[PET-MAD-S 1.6 (machine-learned potential)] HfTi2In (space group Pmmm) (remark: without LO-TO splitting): highest zone-center phonon = 216 cm⁻¹